Relaxed structures from a DFT study of these cases:
- a Si vacancy with added 3 H near the interface of pseudomorphic Si0.75Ge0.25 on Si(001)
- a Si vacancy near the interface of pseudomorphic Si0.75Ge0.25 on Si(001)

They can include metastable forms and reference structures, such as a clean host or a free molecule. Learned potentials proposed many of the starting structures, and made any amorphous part.

A periodic cell (Ge30H3Si209, charge -1), relaxed in r2SCAN:
242
Lattice="12.174 0 0 0 12.174 0 0 0 32.9198" pbc="T T T"
Si 7.911 0.607 0.685
Si 11.561 1.861 0.69
Si 3.035 3.04 0.709
Si 6.678 4.294 0.689
Ge 10.341 5.484 0.712
Si 1.827 6.69 0.705
Si 5.467 7.932 0.705
Ge 9.119 9.142 0.712
Ge 0.626 10.316 0.689
Si 4.268 11.57 0.711
Ge 0.011 0.033 2.085
Si 3.659 1.221 2.075
Ge 7.308 2.451 2.082
Si 10.968 3.642 2.1
Si 2.406 4.858 2.06
Si 6.103 6.115 2.056
Si 9.747 7.316 2.118
Si 1.227 8.485 2.103
Si 4.854 9.744 2.085
Si 8.468 10.986 2.083
Ge 4.247 5.503 3.44
Si 7.908 6.718 3.438
Si 1.866 0.613 3.461
Si 5.467 1.803 3.459
Si 9.163 3.041 3.471
Si 0.601 4.282 3.456
Si 11.578 7.902 3.472
Si 3.036 9.136 3.461
Si 6.669 10.357 3.458
Ge 10.303 11.575 3.49
Si 6.085 0.007 4.834
Si 3.612 7.325 4.843
Si 7.291 8.523 4.793
Si 10.967 9.718 4.823
Si 2.46 10.972 4.816
Si 9.721 1.254 4.883
Ge 1.217 2.439 4.858
Ge 4.869 3.631 4.875
Ge 8.531 4.885 4.852
Si 0.003 6.085 4.853
Si 7.89 0.647 6.21
Si 10.381 5.476 6.249
Si 1.818 6.691 6.223
Ge 5.477 7.891 6.212
Ge 9.133 9.09 6.201
Ge 0.613 10.371 6.216
Si 4.257 11.603 6.19
Si 11.544 1.826 6.253
Si 3.029 3.057 6.282
Si 6.705 4.261 6.262
Si 12.171 0.032 7.638
Si 3.646 1.213 7.596
Si 7.302 2.44 7.61
Si 10.976 3.651 7.615
Si 2.435 4.89 7.625
Si 6.08 6.057 7.628
Si 9.714 7.258 7.619
Si 1.207 8.509 7.58
Ge 4.876 9.79 7.611
Ge 8.53 10.987 7.608
Si 1.831 0.631 8.986
Si 5.464 1.828 8.95
Si 9.15 3.022 8.961
Si 0.615 4.276 8.996
Si 4.257 5.471 8.997
Si 7.896 6.673 8.98
Ge 11.552 7.922 8.995
Ge 3.003 9.125 9.007
Si 6.72 10.342 9.004
Si 10.372 11.575 9.016
Si 4.849 3.618 10.326
Si 8.515 4.832 10.298
Ge 6.107 0.018 10.37
Si 9.727 1.213 10.36
Si 1.252 2.46 10.353
Si 0.031 6.088 10.383
Ge 7.242 8.492 10.411
Si 10.945 9.763 10.408
Si 2.386 10.987 10.366
Ge 3.737 7.304 10.453
Si 6.717 4.161 11.624
Ge 11.585 1.802 11.736
Ge 10.314 5.515 11.723
Si 7.944 0.623 11.783
Si 3.043 3.069 11.752
Si 1.831 6.695 11.77
Si 9.115 9.156 11.755
Si 0.609 10.349 11.758
Ge 4.221 11.572 11.775
Si 5.579 7.673 11.932
H 6.306 5.439 12.284
Si 3.602 1.251 13.131
Si 7.309 2.454 13.116
Si 2.397 4.871 13.139
Si 9.73 7.36 13.131
Si 1.264 8.538 13.117
Ge 4.911 9.652 13.113
Si 8.527 10.963 13.143
Ge 10.93 3.661 13.165
Si 0.007 12.14 13.154
H 5.198 5.934 13.715
H 6.865 6.472 13.75
Si 1.824 0.585 14.509
Ge 5.459 1.843 14.515
Si 9.074 3.084 14.529
Si 0.612 4.258 14.512
Ge 11.581 7.966 14.495
Si 3.052 9.125 14.527
Si 6.713 10.362 14.526
Si 10.348 11.564 14.506
Si 4.121 5.457 14.614
Si 8.026 6.767 14.619
Ge 9.711 1.231 15.898
Ge 1.221 2.426 15.91
Si 4.854 3.674 15.936
Si 8.528 4.891 15.929
Ge 0.013 6.085 15.921
Si 3.619 7.325 15.932
Si 7.328 8.573 15.93
Si 10.947 9.783 15.916
Si 2.435 10.948 15.884
Si 6.08 12.159 15.902
Si 7.871 0.608 17.291
Si 11.549 1.838 17.306
Si 3.062 3.049 17.308
Si 6.689 4.289 17.275
Si 10.335 5.471 17.306
Si 1.838 6.723 17.325
Si 5.481 7.928 17.258
Si 9.138 9.166 17.296
Si 0.608 10.371 17.266
Si 4.25 11.566 17.259
Si 12.169 0.009 18.647
Si 3.652 1.211 18.646
Si 7.292 2.453 18.636
Si 6.082 6.111 18.638
Si 9.736 7.321 18.642
Si 4.863 9.746 18.63
Si 10.954 3.661 18.666
Si 2.438 4.879 18.659
Si 1.203 8.551 18.653
Si 8.516 10.977 18.66
Si 1.823 0.616 20.007
Si 5.475 1.835 20.005
Si 9.118 3.052 20.008
Si 0.61 4.271 20.016
Si 4.264 5.493 20.01
Si 7.908 6.713 20.002
Si 11.556 7.929 20.01
Si 3.04 9.147 20.003
Si 6.684 10.356 20.003
Si 10.344 11.582 20.013
Si 6.084 0.01 21.366
Si 9.734 1.231 21.372
Si 1.217 2.443 21.37
Si 4.868 3.663 21.366
Si 8.514 4.884 21.363
Si 12.171 6.101 21.368
Si 3.647 7.319 21.365
Si 7.296 8.534 21.368
Si 10.946 9.752 21.372
Si 2.431 10.968 21.37
Si 7.909 0.616 22.729
Si 11.562 1.839 22.729
Si 3.042 3.055 22.728
Si 6.693 4.271 22.727
Si 10.342 5.49 22.724
Si 1.823 6.71 22.728
Si 5.472 7.924 22.727
Si 9.121 9.142 22.731
Si 0.603 10.358 22.728
Si 4.257 11.579 22.727
Si 12.169 0.011 24.089
Si 3.649 1.23 24.089
Si 7.301 2.444 24.087
Si 10.953 3.665 24.088
Si 2.43 4.882 24.087
Si 6.082 6.097 24.087
Si 9.733 7.314 24.087
Si 1.212 8.534 24.089
Si 4.865 9.751 24.087
Si 8.516 10.967 24.093
Si 1.821 0.622 25.447
Si 5.475 1.836 25.448
Si 9.127 3.051 25.448
Si 0.605 4.274 25.448
Si 4.256 5.488 25.446
Si 7.909 6.703 25.447
Si 11.559 7.923 25.448
Si 3.039 9.144 25.446
Si 6.689 10.357 25.45
Si 10.344 11.576 25.451
Si 6.081 0.009 26.809
Si 9.735 1.228 26.813
Si 1.213 2.448 26.809
Si 4.866 3.661 26.806
Si 8.515 4.875 26.808
Si 12.168 6.098 26.811
Si 3.648 7.316 26.804
Si 7.302 8.53 26.807
Si 10.953 9.749 26.81
Si 2.431 10.97 26.807
Si 7.906 0.617 28.169
Si 11.563 1.839 28.172
Si 3.042 3.055 28.168
Si 6.689 4.266 28.169
Si 10.341 5.483 28.168
Si 1.824 6.708 28.166
Si 5.475 7.919 28.163
Si 9.126 9.14 28.169
Si 0.607 10.358 28.166
Si 4.255 11.576 28.171
Si 0.001 0.01 29.527
Si 3.648 1.23 29.532
Si 7.295 2.44 29.532
Si 10.952 3.662 29.537
Si 2.433 4.882 29.526
Si 6.076 6.093 29.526
Si 9.73 7.309 29.525
Si 1.218 8.534 29.527
Si 4.869 9.744 29.521
Si 8.518 10.967 29.531
Si 1.825 0.618 30.892
Si 5.471 1.835 30.9
Si 9.121 3.048 30.892
Si 0.612 4.273 30.889
Si 4.253 5.488 30.896
Si 7.899 6.704 30.882
Si 11.561 7.917 30.876
Si 3.051 9.133 30.887
Si 6.689 10.357 30.886
Si 10.348 11.581 30.885
Si 8.492 4.874 32.237
Si 0.016 6.106 32.243
Si 7.273 8.523 32.241
Si 10.951 9.743 32.22
Si 2.47 10.968 32.239
Si 6.084 0.004 32.255
Si 9.739 1.226 32.258
Si 1.217 2.446 32.252
Si 4.854 3.662 32.262
Si 3.647 7.312 32.264

A periodic cell (Ge30H3Si209, charge -1), relaxed in r2SCAN:
242
Lattice="12.174 0 0 0 12.174 0 0 0 32.9198" pbc="T T T"
Si 7.914 0.596 0.686
Si 11.563 1.849 0.692
Si 3.038 3.028 0.71
Si 6.681 4.283 0.69
Ge 10.344 5.472 0.713
Si 1.829 6.677 0.706
Si 5.471 7.92 0.707
Ge 9.122 9.13 0.714
Ge 0.628 10.304 0.69
Si 4.271 11.559 0.713
Ge 0.012 0.02 2.086
Si 3.662 1.21 2.076
Ge 7.311 2.44 2.083
Si 10.97 3.631 2.102
Si 2.409 4.846 2.062
Si 6.106 6.104 2.057
Si 9.75 7.304 2.119
Si 1.229 8.472 2.103
Si 4.857 9.733 2.087
Si 8.471 10.975 2.085
Ge 4.25 5.491 3.441
Si 7.911 6.706 3.44
Si 1.867 0.603 3.46
Si 5.469 1.795 3.46
Si 9.165 3.032 3.473
Si 0.605 4.269 3.457
Si 11.581 7.889 3.474
Si 3.037 9.125 3.46
Si 6.671 10.349 3.46
Ge 10.303 11.565 3.493
Si 6.088 0 4.836
Si 3.613 7.314 4.842
Si 7.294 8.513 4.793
Si 10.966 9.705 4.824
Si 2.462 10.962 4.814
Si 9.724 1.247 4.886
Ge 1.217 2.426 4.86
Ge 4.872 3.621 4.88
Ge 8.532 4.875 4.857
Si 0.007 6.071 4.855
Si 7.89 0.652 6.212
Si 1.825 6.674 6.225
Ge 5.48 7.878 6.207
Ge 9.134 9.073 6.205
Ge 0.611 10.366 6.212
Si 4.254 11.604 6.188
Si 11.544 1.822 6.26
Si 3.031 3.041 6.281
Si 6.708 4.249 6.268
Si 10.387 5.459 6.25
Si 0 0.025 7.64
Si 3.659 1.21 7.607
Si 7.304 2.435 7.628
Si 10.965 3.639 7.629
Si 2.439 4.87 7.626
Si 6.08 6.05 7.63
Si 9.714 7.236 7.622
Si 1.195 8.498 7.567
Ge 4.881 9.785 7.595
Ge 8.547 10.99 7.593
Si 1.836 0.629 8.984
Si 5.46 1.861 8.976
Si 9.135 3.042 8.991
Si 0.616 4.26 8.995
Si 4.272 5.419 8.998
Si 7.907 6.622 8.986
Ge 11.552 7.906 8.998
Ge 2.986 9.147 8.977
Si 6.722 10.38 8.975
Si 10.375 11.577 9.021
Ge 7.331 8.53 10.323
Ge 6.124 0.038 10.37
Si 9.723 1.215 10.363
Si 1.262 2.452 10.359
Si 4.937 3.646 10.407
Si 8.418 4.795 10.38
Si 0.015 6.064 10.385
Ge 3.636 7.272 10.367
Si 10.951 9.756 10.405
Si 2.383 10.986 10.369
Ge 11.588 1.796 11.736
Si 3.067 3.063 11.737
Ge 10.29 5.485 11.709
Si 5.472 7.976 11.677
Si 7.948 0.636 11.799
Si 6.633 4.402 11.834
Si 1.807 6.671 11.783
Si 9.136 9.148 11.771
Si 0.609 10.342 11.761
Ge 4.226 11.591 11.761
H 5.912 6.743 12.366
Si 3.61 1.255 13.14
Si 7.292 2.51 13.052
Si 2.402 4.844 13.14
Si 9.732 7.329 13.126
Si 1.255 8.527 13.116
Si 8.535 10.963 13.138
Ge 10.924 3.65 13.168
Ge 4.889 9.721 13.177
Si 0.009 12.134 13.155
H 5.267 5.733 13.733
H 6.901 6.302 13.8
Si 1.829 0.573 14.508
Ge 5.491 1.839 14.497
Si 9.052 3.064 14.51
Si 0.61 4.243 14.51
Ge 11.575 7.949 14.498
Si 3.031 9.104 14.544
Si 6.744 10.357 14.545
Si 10.352 11.552 14.509
Si 4.125 5.428 14.616
Si 8.037 6.745 14.627
Ge 9.709 1.226 15.89
Ge 1.223 2.413 15.911
Si 4.855 3.646 15.94
Si 8.542 4.868 15.931
Ge 0.018 6.068 15.922
Si 3.635 7.304 15.931
Si 7.333 8.552 15.935
Si 10.95 9.77 15.917
Si 2.434 10.941 15.892
Si 6.086 12.16 15.902
Si 7.879 0.595 17.293
Si 11.549 1.823 17.302
Si 3.065 3.03 17.313
Si 6.693 4.275 17.272
Si 10.343 5.453 17.311
Si 1.846 6.707 17.322
Si 5.487 7.914 17.265
Si 9.144 9.15 17.299
Si 0.61 10.355 17.27
Si 4.258 11.553 17.259
Si 3.656 1.195 18.649
Si 7.296 2.44 18.636
Si 6.088 6.093 18.64
Si 9.742 7.304 18.645
Si 4.867 9.734 18.632
Si 12.171 12.17 18.647
Si 10.961 3.643 18.669
Si 2.443 4.863 18.659
Si 1.21 8.534 18.652
Si 8.52 10.963 18.661
Si 1.825 0.601 20.008
Si 5.48 1.821 20.006
Si 9.122 3.037 20.009
Si 0.615 4.257 20.018
Si 4.268 5.478 20.011
Si 7.913 6.699 20.004
Si 11.562 7.914 20.011
Si 3.044 9.133 20.004
Si 6.689 10.342 20.006
Si 10.348 11.567 20.015
Si 9.738 1.217 21.374
Si 1.222 2.428 21.372
Si 4.872 3.648 21.368
Si 8.519 4.869 21.364
Si 0.002 6.087 21.37
Si 3.651 7.305 21.366
Si 7.3 8.52 21.369
Si 10.951 9.737 21.373
Si 2.435 10.953 21.371
Si 6.089 12.17 21.367
Si 7.913 0.602 22.731
Si 11.566 1.825 22.73
Si 3.046 3.041 22.73
Si 6.697 4.257 22.728
Si 10.347 5.476 22.726
Si 1.827 6.695 22.729
Si 5.476 7.91 22.729
Si 9.126 9.128 22.732
Si 0.607 10.344 22.73
Si 4.261 11.565 22.729
Si 3.653 1.216 24.09
Si 7.306 2.43 24.088
Si 10.957 3.651 24.09
Si 2.435 4.868 24.088
Si 6.086 6.083 24.088
Si 9.738 7.3 24.088
Si 1.216 8.519 24.091
Si 4.869 9.737 24.088
Si 8.521 10.953 24.094
Si -0.001 12.171 24.09
Si 1.825 0.608 25.449
Si 5.479 1.822 25.449
Si 9.131 3.038 25.449
Si 0.609 4.26 25.45
Si 4.261 5.474 25.448
Si 7.913 6.69 25.449
Si 11.563 7.909 25.45
Si 3.043 9.13 25.448
Si 6.694 10.343 25.451
Si 10.348 11.562 25.452
Si 9.739 1.214 26.814
Si 1.217 2.434 26.811
Si 4.869 3.648 26.808
Si 8.519 4.862 26.81
Si 12.172 6.084 26.812
Si 3.652 7.302 26.805
Si 7.306 8.516 26.808
Si 10.957 9.735 26.811
Si 2.435 10.956 26.808
Si 6.085 12.17 26.811
Si 7.91 0.604 28.171
Si 11.567 1.825 28.173
Si 3.045 3.042 28.169
Si 6.692 4.253 28.171
Si 10.345 5.47 28.169
Si 1.827 6.695 28.168
Si 5.479 7.906 28.164
Si 9.13 9.127 28.17
Si 0.611 10.345 28.168
Si 4.259 11.563 28.172
Si 3.652 1.217 29.534
Si 7.299 2.427 29.534
Si 10.956 3.649 29.538
Si 2.437 4.869 29.528
Si 6.079 6.08 29.528
Si 9.734 7.296 29.526
Si 1.222 8.521 29.529
Si 4.873 9.731 29.523
Si 8.521 10.954 29.532
Si 0.005 12.171 29.529
Si 1.828 0.605 30.894
Si 5.474 1.823 30.901
Si 9.124 3.035 30.893
Si 0.615 4.26 30.89
Si 4.256 5.476 30.898
Si 7.903 6.692 30.884
Si 11.564 7.904 30.877
Si 3.054 9.121 30.889
Si 6.692 10.344 30.888
Si 10.352 11.568 30.886
Si 8.495 4.862 32.239
Si 0.019 6.092 32.243
Si 7.276 8.51 32.243
Si 10.953 9.73 32.221
Si 2.473 10.956 32.241
Si 9.742 1.214 32.259
Si 1.22 2.433 32.254
Si 4.857 3.65 32.264
Si 3.65 7.3 32.266
Si 6.087 12.166 32.257

A periodic cell (Ge30H3Si209, net moment 1 μB), relaxed in r2SCAN:
242
Lattice="12.174 0 0 0 12.174 0 0 0 32.9198" pbc="T T T"
Si 7.912 0.605 0.685
Si 11.562 1.859 0.69
Si 3.037 3.037 0.708
Si 6.679 4.292 0.689
Ge 10.342 5.482 0.711
Si 1.828 6.689 0.707
Si 5.468 7.931 0.707
Ge 9.119 9.14 0.712
Ge 0.627 10.314 0.688
Si 4.268 11.569 0.713
Ge 0.01 0.031 2.083
Si 3.659 1.221 2.076
Ge 7.309 2.45 2.08
Si 10.969 3.641 2.098
Si 2.407 4.856 2.059
Si 6.104 6.114 2.055
Si 9.748 7.315 2.116
Si 1.228 8.485 2.103
Si 4.855 9.744 2.086
Si 8.469 10.985 2.083
Ge 4.248 5.503 3.437
Si 7.909 6.718 3.436
Si 1.862 0.614 3.459
Si 5.468 1.805 3.457
Si 9.163 3.042 3.468
Si 0.602 4.28 3.453
Si 11.578 7.902 3.469
Si 3.036 9.14 3.461
Si 6.669 10.361 3.458
Ge 10.301 11.579 3.488
Si 6.086 0.013 4.835
Ge 8.531 4.886 4.85
Si 0.003 6.083 4.846
Si 3.609 7.326 4.837
Si 7.293 8.525 4.788
Si 10.966 9.72 4.816
Si 2.46 10.978 4.817
Si 9.723 1.259 4.882
Ge 1.21 2.438 4.858
Ge 4.868 3.632 4.873
Si 7.889 0.664 6.209
Si 10.384 5.472 6.243
Si 1.818 6.689 6.217
Ge 5.477 7.894 6.2
Ge 9.134 9.091 6.196
Ge 0.606 10.379 6.209
Si 4.256 11.619 6.189
Si 11.538 1.831 6.261
Si 3.027 3.052 6.274
Si 6.705 4.261 6.258
Si 12.171 0.035 7.639
Si 3.65 1.225 7.608
Si 7.3 2.452 7.622
Si 10.964 3.656 7.626
Si 2.424 4.88 7.612
Si 6.077 6.062 7.616
Si 9.724 7.256 7.607
Si 1.19 8.51 7.561
Ge 4.879 9.797 7.593
Ge 8.548 11.004 7.588
Si 1.832 0.634 8.986
Si 5.464 1.859 8.971
Si 9.134 3.042 8.986
Si 0.614 4.271 8.996
Si 4.253 5.454 8.972
Si 7.904 6.664 8.959
Ge 11.552 7.921 8.998
Ge 2.98 9.162 8.968
Si 6.722 10.397 8.967
Si 10.372 11.587 9.021
Si 8.492 4.861 10.341
Ge 7.338 8.554 10.318
Ge 6.114 0.042 10.376
Si 9.724 1.225 10.369
Si 1.248 2.455 10.355
Si 4.846 3.653 10.37
Si 0.024 6.08 10.38
Ge 3.622 7.288 10.358
Si 10.952 9.769 10.406
Si 2.379 10.99 10.37
Si 5.482 7.952 11.648
Ge 11.586 1.798 11.745
Si 6.708 4.18 11.666
Ge 10.322 5.51 11.736
Si 7.945 0.64 11.794
Si 3.037 3.048 11.76
Si 1.81 6.674 11.788
Si 9.138 9.165 11.773
Si 0.61 10.345 11.765
Ge 4.228 11.563 11.765
H 5.925 6.706 12.317
Si 3.608 1.23 13.145
Si 7.302 2.471 13.14
Si 2.392 4.843 13.149
Si 9.743 7.353 13.139
Si 1.258 8.529 13.121
Ge 10.93 3.651 13.175
Ge 4.901 9.685 13.181
Si 8.534 10.974 13.151
Si 0.009 12.134 13.161
H 5.271 5.696 13.732
H 6.94 6.261 13.774
Si 1.827 0.567 14.519
Ge 5.463 1.823 14.531
Si 9.081 3.071 14.546
Si 0.608 4.243 14.526
Ge 11.586 7.954 14.513
Si 3.036 9.095 14.548
Si 6.745 10.347 14.549
Si 10.356 11.553 14.519
Si 4.127 5.404 14.617
Si 8.051 6.728 14.625
Ge 9.716 1.216 15.911
Ge 1.225 2.409 15.921
Ge 0.018 6.069 15.934
Si 3.645 7.292 15.929
Si 7.33 8.536 15.932
Si 10.952 9.77 15.927
Si 2.439 10.933 15.898
Si 6.085 12.142 15.919
Si 4.851 3.639 15.965
Si 8.548 4.87 15.956
Si 7.879 0.589 17.304
Si 11.555 1.82 17.318
Si 3.059 3.024 17.331
Si 6.695 4.27 17.287
Si 10.35 5.454 17.33
Si 1.854 6.698 17.325
Si 5.489 7.906 17.27
Si 9.143 9.139 17.299
Si 0.614 10.351 17.279
Si 4.255 11.545 17.273
Si 7.298 2.434 18.647
Si 4.869 9.726 18.64
Si 3.656 1.188 18.662
Si 10.964 3.639 18.683
Si 2.443 4.86 18.672
Si 6.089 6.09 18.651
Si 9.744 7.304 18.657
Si 1.217 8.528 18.656
Si 8.52 10.952 18.664
Si 0.002 12.164 18.657
Si 1.826 0.597 20.02
Si 5.48 1.818 20.015
Si 9.124 3.033 20.018
Si 0.616 4.255 20.031
Si 4.269 5.476 20.021
Si 7.914 6.697 20.013
Si 11.568 7.912 20.017
Si 3.046 9.129 20.012
Si 6.69 10.337 20.012
Si 10.349 11.56 20.018
Si 9.739 1.211 21.379
Si 1.224 2.426 21.382
Si 4.873 3.646 21.376
Si 8.52 4.866 21.372
Si 0.002 6.086 21.379
Si 3.652 7.303 21.375
Si 7.301 8.517 21.377
Si 10.955 9.734 21.379
Si 2.437 10.949 21.38
Si 6.09 12.166 21.374
Si 7.914 0.6 22.736
Si 11.566 1.823 22.736
Si 3.047 3.041 22.738
Si 6.698 4.256 22.735
Si 10.347 5.475 22.733
Si 1.827 6.695 22.737
Si 5.477 7.91 22.736
Si 9.128 9.127 22.737
Si 0.608 10.343 22.737
Si 4.263 11.563 22.735
Si 3.655 1.215 24.096
Si 7.306 2.429 24.093
Si 10.957 3.65 24.095
Si 2.435 4.868 24.095
Si 6.086 6.083 24.094
Si 9.738 7.3 24.094
Si 1.216 8.519 24.098
Si 4.87 9.737 24.095
Si 8.522 10.952 24.099
Si 0 12.171 24.096
Si 1.826 0.61 25.454
Si 5.48 1.823 25.454
Si 9.131 3.039 25.453
Si 0.608 4.262 25.454
Si 4.261 5.477 25.453
Si 7.913 6.692 25.454
Si 11.563 7.911 25.455
Si 3.043 9.132 25.453
Si 6.695 10.345 25.456
Si 10.348 11.564 25.457
Si 9.74 1.217 26.818
Si 1.217 2.437 26.814
Si 4.87 3.65 26.811
Si 8.519 4.864 26.814
Si 12.172 6.086 26.816
Si 3.651 7.305 26.81
Si 7.306 8.519 26.813
Si 10.957 9.738 26.815
Si 2.435 10.959 26.812
Si 6.085 12.172 26.814
Si 7.909 0.609 28.173
Si 11.567 1.83 28.176
Si 3.045 3.046 28.172
Si 6.692 4.258 28.174
Si 10.344 5.474 28.172
Si 1.827 6.699 28.171
Si 5.478 7.91 28.167
Si 9.129 9.132 28.174
Si 0.611 10.35 28.171
Si 4.258 11.568 28.175
Si 0.004 0.003 29.531
Si 3.651 1.223 29.535
Si 7.298 2.433 29.535
Si 10.955 3.654 29.54
Si 2.436 4.875 29.53
Si 6.079 6.085 29.53
Si 9.733 7.301 29.528
Si 1.221 8.526 29.531
Si 4.872 9.736 29.525
Si 8.52 10.96 29.534
Si 1.827 0.612 30.895
Si 5.473 1.83 30.902
Si 9.123 3.042 30.893
Si 0.615 4.268 30.892
Si 4.255 5.483 30.899
Si 7.901 6.699 30.885
Si 11.563 7.911 30.878
Si 3.053 9.128 30.89
Si 6.69 10.352 30.889
Si 10.35 11.575 30.887
Si 8.494 4.87 32.238
Si 0.018 6.101 32.244
Si 7.274 8.518 32.243
Si 10.952 9.738 32.221
Si 2.472 10.964 32.24
Si 6.085 0 32.257
Si 9.741 1.221 32.258
Si 1.219 2.441 32.254
Si 4.856 3.657 32.264
Si 3.649 7.308 32.267
